{"formula": "Sb substituting for Si at the metastable form of the coincidence interface of Si-terminated NiSi2(111) with N-terminated TiN(111)", "case": "1 solute per 0.88 nm², 7:12 surface unit cell match, twist angle 10.9°, TiN strain -2.8% and -2.8%", "xc": "DFT (r2SCAN)", "remark": "not checked against measurements; an idealized interface, with no sites tried inside the TiN; the clean interface may be only metastable; the fracture surfaces are metastable; the conductor would break within itself first", "free-surface segregation energy from a substitutional site in bulk NiSi2 (negative if bound) (solute on the TiN fracture surface) [eV]": -3.43}
{"formula": "substitutional Ti at a Si site of the coincidence interface joining Si-terminated NiSi2(111) to O-terminated alpha-quartz SiO2(0001)", "case": "1 solute per 0.88 nm², 7:4 surface unit cell match, twist angle 19.1°, SiO2 strain 2.4% and 2.4%", "xc": "DFT (r2SCAN)", "remark": "not checked against measurements; an idealized interface, with no sites tried inside the SiO2; the partner has distorted; the conductor would break within itself first; the bare oxygen-rich face may have a lower form", "free-surface segregation energy from a substitutional site in bulk NiSi2 (negative if bound) (solute on the NiSi2 fracture surface) [eV]": -0.77}
{"formula": "B substituting for Si at the coincidence interface of Si-terminated NiSi2(111) with Ta-terminated WC-type TaN(0001)", "case": "one solute atom per 0.88 nm², matched at 7:12 surface cells, rotated by 10.9°, TaN strained by -1% and -1%", "xc": "DFT (r2SCAN)", "remark": "not checked against measurements; an idealized interface, with no sites tried inside the TaN; the host has moments that may be an artifact; the conductor would break within itself first", "free-surface segregation energy from a substitutional site in bulk NiSi2 (negative if bound) (solute on the TaN fracture surface) [eV]": -0.69}